Q: What does HSE06 give for wurtzite-derived β-GaCuO2?
A: The photon energy at which the absorption coefficient reaches 10 μm⁻¹ is 2.594 eV, the optical reflectance for 589 nm light is 16.16 %, the refractive index at a wavelength of 589 nm is 2.284, the k (589 nm) is 0.336, the refractive index at a wavelength of 193 nm is 1.925 and the k (193 nm) is 0.719.

Task: estimate the evGW0@r²SCAN result for BaLi4Sb2 (space group R-3m) (+6.75% shear strain between [0001] and [11-20]).
Answer: photon energy at which the absorption coefficient reaches 10 μm⁻¹ 2.282 eV, optical reflectance for 589 nm light 31.80 %, refractive index at a wavelength of 589 nm 3.583, k (589 nm) 0.096, refractive index at a wavelength of 193 nm 1.132 and k (193 nm) 2.135

Task: estimate the HSE06 result for Li3BiO4 (space group I-43m).
Answer: photon energy at which the absorption coefficient reaches 10 μm⁻¹ 3.564 eV, optical reflectance for 589 nm light 11.25 %, refractive index at a wavelength of 589 nm 2.010, k (589 nm) 0.000, refractive index at a wavelength of 193 nm 1.696 and k (193 nm) 0.434

Task: estimate the SCAN result for orthorhombic Al4CaBaSe4Te4 (space group C222).
Answer: photon energy at which the absorption coefficient reaches 10 μm⁻¹ 3.380 eV, optical reflectance for 589 nm light 20.90 %, refractive index at a wavelength of 589 nm 2.684, k (589 nm) 0.000, refractive index at a wavelength of 193 nm 1.808 and k (193 nm) 2.124

Q: What does r2SCAN give for trigonal BeNa2GeP2 (space group P3m1)?
A: The photon energy at which the absorption coefficient reaches 10 μm⁻¹ is 2.289 eV, the optical reflectance for 589 nm light is 33.12 %, the refractive index at a wavelength of 589 nm is 3.702, the k (589 nm) is 0.183, the refractive index at a wavelength of 193 nm is 1.729 and the k (193 nm) is 2.268.

Q: What does HSE06+D3(BJ) give for orthorhombic InScS3 (space group Cmc21)?
A: The photon energy at which the absorption coefficient reaches 10 μm⁻¹ is 3.532 eV, the optical reflectance for 589 nm light is 20.03 %, the refractive index at a wavelength of 589 nm is 2.620, the k (589 nm) is 0.000, the refractive index at a wavelength of 193 nm is 2.059 and the k (193 nm) is 1.742.

Task: estimate the evGW0@PBEsol result for orthorhombic ZnHF (space group Pmn21).
Answer: photon energy at which the absorption coefficient reaches 10 μm⁻¹ 5.267 eV, optical reflectance for 589 nm light 9.301 %, refractive index at a wavelength of 589 nm 1.878, k (589 nm) 0.000, refractive index at a wavelength of 193 nm 2.006 and k (193 nm) 1.474

Q: What does r²SCAN+rVV10 give for GaBr2 (space group C2/m) (at 1.5 GPa)?
A: The photon energy at which the absorption coefficient reaches 10 μm⁻¹ is 3.306 eV, the optical reflectance for 589 nm light is 15.04 %, the refractive index at a wavelength of 589 nm is 2.267, the k (589 nm) is 0.000, the refractive index at a wavelength of 193 nm is 2.158 and the k (193 nm) is 1.014.

Q: What does DD-r²SCANH give for orthorhombic AgCNO (space group Pnnm)?
A: The photon energy at which the absorption coefficient reaches 10 μm⁻¹ is 6.908 eV, the optical reflectance for 589 nm light is 6.895 %, the refractive index at a wavelength of 589 nm is 1.712, the k (589 nm) is 0.000, the refractive index at a wavelength of 193 nm is 2.058 and the k (193 nm) is 0.054.

Q: What does HSE06 give for pyrochlore Pt2Lu2O7?
A: The photon energy at which the absorption coefficient reaches 10 μm⁻¹ is 4.506 eV, the optical reflectance for 589 nm light is 17.77 %, the refractive index at a wavelength of 589 nm is 2.457, the k (589 nm) is 0.000, the refractive index at a wavelength of 193 nm is 1.836 and the k (193 nm) is 1.491.

Q: What does LDA give for tetragonal AlNa2H5 (space group P4/mmm)?
A: The photon energy at which the absorption coefficient reaches 10 μm⁻¹ is 4.701 eV, the optical reflectance for 589 nm light is 10.51 %, the refractive index at a wavelength of 589 nm is 1.959, the k (589 nm) is 0.002, the refractive index at a wavelength of 193 nm is 2.389 and the k (193 nm) is 1.709.

Task: estimate the HSE06 result for rhombohedral LuSiO (space group R-3m).
Answer: photon energy at which the absorption coefficient reaches 10 μm⁻¹ 2.425 eV, optical reflectance for 589 nm light 31.36 %, refractive index at a wavelength of 589 nm 3.541, k (589 nm) 0.121, refractive index at a wavelength of 193 nm 1.606 and k (193 nm) 1.960

Task: estimate the HSE06+D3 result for orthorhombic SeO2 (space group Pmc21).
Answer: photon energy at which the absorption coefficient reaches 10 μm⁻¹ 5.686 eV, optical reflectance for 589 nm light 9.831 %, refractive index at a wavelength of 589 nm 1.913, k (589 nm) 0.000, refractive index at a wavelength of 193 nm 2.406 and k (193 nm) 0.896
In the lab, SeO2 (P42/mbc) shows a refractive index of 1.76 (at 589 nm).

Task: estimate the HSE06 result for trigonal Al4Ga2P5As (space group P3m1).
Answer: photon energy at which the absorption coefficient reaches 10 μm⁻¹ 3.755 eV, optical reflectance for 589 nm light 24.18 %, refractive index at a wavelength of 589 nm 2.935, k (589 nm) 0.000, refractive index at a wavelength of 193 nm 2.233 and k (193 nm) 2.839

Task: estimate the rev-vdW-DF2 result for tetragonal Li2Pb2STeF2 (space group P4mm) (constrained to the Ba2Li2STeF2 lattice).
Answer: photon energy at which the absorption coefficient reaches 10 μm⁻¹ 2.358 eV, optical reflectance for 589 nm light 30.53 %, refractive index at a wavelength of 589 nm 3.464, k (589 nm) 0.135, refractive index at a wavelength of 193 nm 1.389 and k (193 nm) 1.517

Task: estimate the B3PW91 result for trigonal ZrHf3S7Se (space group P3m1).
Answer: photon energy at which the absorption coefficient reaches 10 μm⁻¹ 2.910 eV, optical reflectance for 589 nm light 25.44 %, refractive index at a wavelength of 589 nm 3.035, k (589 nm) 0.000, refractive index at a wavelength of 193 nm 2.915 and k (193 nm) 1.273

Task: estimate the AK13 result for monoclinic Tl2MgSiTeSe3 (space group Cm).
Answer: photon energy at which the absorption coefficient reaches 10 μm⁻¹ 3.008 eV, optical reflectance for 589 nm light 23.90 %, refractive index at a wavelength of 589 nm 2.911, k (589 nm) 0.072, refractive index at a wavelength of 193 nm 1.937 and k (193 nm) 2.067

Q: What does HSE06 give for monoclinic As3AuO6 (space group C2/m) (P = 2 GPa)?
A: The photon energy at which the absorption coefficient reaches 10 μm⁻¹ is 3.886 eV, the optical reflectance for 589 nm light is 14.66 %, the refractive index at a wavelength of 589 nm is 2.241, the k (589 nm) is 0.000, the refractive index at a wavelength of 193 nm is 2.251 and the k (193 nm) is 1.018.

Task: estimate the r2SCAN result for orthorhombic GaAgO2 (space group Pna21) (under +5.4% shear between [001] and [010]).
Answer: photon energy at which the absorption coefficient reaches 10 μm⁻¹ 3.236 eV, optical reflectance for 589 nm light 13.23 %, refractive index at a wavelength of 589 nm 2.104, k (589 nm) 0.251, refractive index at a wavelength of 193 nm 1.948 and k (193 nm) 0.704

Task: estimate the HSE06 result for orthorhombic In2BiLaO6 (space group Pmn21) (under biaxial strain of +1% in the (010) plane, other dimensions fixed).
Answer: photon energy at which the absorption coefficient reaches 10 μm⁻¹ 4.443 eV, optical reflectance for 589 nm light 16.05 %, refractive index at a wavelength of 589 nm 2.337, k (589 nm) 0.000, refractive index at a wavelength of 193 nm 2.539 and k (193 nm) 1.295

Q: What does HSE06 give for cubic RhKCs2Cl6 (space group Fm-3m)?
A: The photon energy at which the absorption coefficient reaches 10 μm⁻¹ is 4.983 eV, the optical reflectance for 589 nm light is 7.998 %, the refractive index at a wavelength of 589 nm is 1.789, the k (589 nm) is 0.000, the refractive index at a wavelength of 193 nm is 2.552 and the k (193 nm) is 0.319.

Q: What does HSE06 give for monoclinic SnBa2O2S2 (space group P21/m)?
A: The photon energy at which the absorption coefficient reaches 10 μm⁻¹ is 4.397 eV, the optical reflectance for 589 nm light is 13.21 %, the refractive index at a wavelength of 589 nm is 2.142, the k (589 nm) is 0.000, the refractive index at a wavelength of 193 nm is 2.624 and the k (193 nm) is 1.242.

Task: estimate the HSEsol result for skippenite (Bi2Se2Te) (space group R-3m).
Answer: photon energy at which the absorption coefficient reaches 10 μm⁻¹ 1.709 eV, optical reflectance for 589 nm light 55.62 %, refractive index at a wavelength of 589 nm 6.157, k (589 nm) 2.068, refractive index at a wavelength of 193 nm 0.866 and k (193 nm) 1.481

Q: What does B3LYP give for tetragonal AgBaPO4 (space group I-4)?
A: The photon energy at which the absorption coefficient reaches 10 μm⁻¹ is 7.478 eV, the optical reflectance for 589 nm light is 5.449 %, the refractive index at a wavelength of 589 nm is 1.609, the k (589 nm) is 0.000, the refractive index at a wavelength of 193 nm is 1.828 and the k (193 nm) is 0.089.